| formula | space group | theory | DOS near EF (about ±0.4 eV) [states/eV per atom] |
|---|---|---|---|
| NiAl | I41/amd | DFT-r2SCAN | 0.261 |